First-principles data

Mg₃Ge₂(101) slab (P4₃2₁2, tetragonal), 9.9 Å thick by rMS-RPBEl (remark: doubtful: it includes the strain energy of another functional's geometry) → surface energy γ 0.68 J/m²
V4AlSe8 (F-43m), (001) surface, 15.1 Å film by HSE06 (remark: doubtful: it includes the strain energy of another functional's geometry) → surface energy γ -0.24 J/m²
Sc₆Sb₅Te(010) slab (C2/m, monoclinic), 12.3 Å thick by r2SCAN → surface energy γ 1.18 J/m²
KNaTl₂O₂(010) slab (Cm, monoclinic), 5.3 Å thick by HSE06 → surface energy γ 0.32 J/m²